Simulation summary

Crystal & Space group & System & Method & Remark & Result \\
\hline
TiPt2 & Immm, No. 71 & (010) surface, 5.7 Å film & LDA & - & calculated energy band gap 0.00 eV \\
SnPSe3 & P21/c & S substituting for Se (site 2 of 3), 1 in 24 & PET-OMAD-S (machine-learned potential) & - & substitutional energy -0.18 eV \\
Mg2SeTe & I-42d, No. 122 & (110) surface, 4.4 Å film & HISS & - & calculated energy band gap 4.11 eV \\
BaRhGe3 & I4mm & (100) surface, 9.0 Å film & HSE06 & doubtful: it includes the strain energy of another functional's geometry & γ_surf 0.86 J m-2 \\
Ba2IrNiO6 & Fm-3m & Cu substituting for Ni, 1 in 4 & HSE12 & - & calculated largest gap near E_F 0.713 eV; calculated energy gap between occupied and unoccupied states 0.000 eV; net μ_spin per cell 19 Bohr magnetons; maximum local spin moment 1.780 Bohr magnetons \\
Sc6SiSe3S2 & C2/m, No. 12 & bismuth on the scandium site (site 2 of 2), 1 in 18 & vdW-DF2 & doubtful: it includes the strain energy of another functional's geometry & substitutional energy 3.99 eV \\
ScZr4N5 & - & film, in (110) orientation,, about 10 Å thick ({210} on the underlying cubic axes), with C for the outermost N & PBEsol & - & D(E) averaged from about 0.2 eV below to about 0.2 eV above E_F 0.285 states/eV per atom \\
IrPt3B8 & Fmm2, No. 42 & - & PET-OMAD-S (machine-learned potential) & - & enthalpy of formation 0.09 eV per atom \\
SnSSe & Pmc2_1, No. 26 & - & r2SCAN & doubtful: it includes the strain energy of another functional's geometry & enthalpy of formation -0.45 eV per atom \\
CaSnSeO6 & P312, No. 149 & - & PBEsol & - & electron effective mass 0.46 m_0 \\
La2C2N4O & C2/c, No. 15 & bromine on the oxygen site, 1 in 6 & vdW-DF-C09 & doubtful: it includes the strain energy of another functional's geometry & substitutional energy 5.56 eV \\
manganese(II) tungstate & Cmcm, No. 63 & neutral tungsten vacancy, 36-atom cell & r2SCAN+rVV10 & not the ground state & calculated energy gap between occupied and unoccupied states 0.314 eV \\
RhPt2Cu8 & C2/m, No. 12 & (100) surface, 12.7 Å film & r2SCAN & - & electron work function 5.08 eV \\
In3Ga4P4As3 & R3m, No. 160 & tin on the phosphorus site (next to 4 In), 1 in 12 & LDA & doubtful: the moment doesn't fit the electron count, so bands are partly filled on this k-mesh & net μ_spin per cell 0.553 Bohr magnetons; maximum local spin moment 0.146 Bohr magnetons \\
TaNi4Ga & C2/m & (010) surface, 15.5 Å film & PBEsol & - & D(E) averaged from about 0.2 eV below to about 0.2 eV above E_F 0.657 states/eV per atom \\
NbMnPt14 & P4/mmm, No. 123 & neutral platinum vacancy (site 5 of 5), 32-atom cell & HSE06 & - & D(E) averaged from about 0.4 eV below to about 0.4 eV above E_F 0.688 states/eV per atom; near-E_F spin polarization -1.67 %; maximum local spin moment 4.393 Bohr magnetons \\
Ca2Fe2Ge2N & C2/m & (010) surface, 5.9 Å film & HSE06 & - & total magnetic moment per atom 0.82 Bohr magnetons per atom \\
Mn4FeNi3Ge4 & Imm2, No. 44 & - & HSE06 & - & calculated energy band gap 0.00 eV \\
δ-AuSn & P6_3/mmc, No. 194 & yttrium on the gold site, 1 in 16 & r2SCAN & doubtful & substitutional energy -0.32 eV \\
Sc2CdSnO6 & R3, No. 146 & neutral scandium vacancy (site 1 of 2), 40-atom cell & r2SCAN & - & mean outward NN displacement Δr around the defect 0.206 Å; greatest distance moved by any host atom 0.385 Å \\
CaNiAl & - & film, in (010) orientation,, about 8 Å thick (on the ordered crystal's own axes) & r2SCAN & - & electron work function 3.00 eV \\
Ga4Al4N7P & Cm, No. 8 & neutral phosphorus self-interstitial, 32-atom cell & LDA & doubtful & net μ_spin per cell 0.499 Bohr magnetons; maximum local spin moment 0.115 Bohr magnetons \\
MgHf3Pd4 & P4/mmm, No. 123 & - & BEEF-vdW & - & D(E) averaged from about 0.4 eV below to about 0.4 eV above E_F 0.852 states/eV per atom \\
dihafnium sulfide & P6_3/mmc, No. 194 & magnesium on the hafnium site, 1 in 16 & AM05 & doubtful: it includes the strain energy of another functional's geometry & substitutional energy 0.78 eV \\